1. CsCl-type RuAl(110) / about 10 Å of melt-quenched TiN / CsCl-type RuAl(110) junction, 3 small samples computed, value for the lowest in energy, bottom layer written first and top layer last, close-packed atomic rows parallel: DFT (r2SCAN) (remark: a learned potential made the glass) area-normalized net Bader charge of the bottom RuAl slab -3.2 e/nm², net Bader charge of the TiN normalised by interface area 1.6 e/nm², net charge per unit area of the upper RuAl from Bader analysis 1.6 e/nm²